DFT results

formula & space group & system & functional & remark & result \\
\hline
BaPo & Fm-3m & - & AMSET without the carriers' screening of phonons (r2SCAN's bands fitted to HSE06's, with spin-orbit coupling) & - & mobility of electrons at 900 K by AMSET 11 cm²/(V s); peak power factor with electrons at 900 K by AMSET 12.4 μW/(cm K²); Seebeck coefficient with 10¹⁹ electrons per cm³ at 900 K by AMSET -433 μV/K; peak figure of merit with electrons at 900 K for an assumed lattice 0.68; mobility of electrons at 900 K by AMSET along the second-best axis 11 cm²/(V s); rate at which polar phonons scatter electrons in the pure crystal at 900 K 405.1 per ps \\
ScHf$_4$TaGe$_4$ & No. 6 & - & r2SCAN & - & resistivity times mean free path 16.7 10⁻¹⁶ Ω m²; resistivity times mean free path, along the best axis 14.6 10⁻¹⁶ Ω m²; resistivity times mean free path, along the worst axis 19.2 10⁻¹⁶ Ω m²; spin polarisation of the current, negative for the minority spin 0.00 % \\
Dy$_6$Pt$_2$O & No. 14 & - & r2SCAN & 4f moments left out; the magnetic order is undecided & largest atomic moment 0.02 μB; magnetisation 0.03 T; size of the spin polarisation at Fermi level 2 % \\
Lu2Pd3Ga & P-3m1 & start: r²SCAN & G₀W₀@r2SCAN & - & lifetime of electrons at 2 eV by G0W0 7.3 fs; inelastic mean free path of electrons at 2 eV by G0W0 3.21 nm; lifetime of holes at 2 eV by G0W0 6.7 fs; inelastic mean free path of holes at 2 eV by G0W0 3.2 nm; inelastic mean free path of electrons at 5 eV by G0W0 0.9 nm \\